Simulation summary

formula	symmetry	functional	intraband plasma frequency [eV]	RMS Fermi velocity [×10⁵ m/s]	resistivity–mean free path product (ρλ) [×10⁻¹⁶ Ω m²]	lowest plasma frequency ω_p [eV]	maximum plasma frequency [eV]	best-axis ρλ [×10⁻¹⁶ Ω m²]
Sc2CuAu3	P4mm	r²SCAN	4.27	6.26	17.7	3.33	4.67	15.1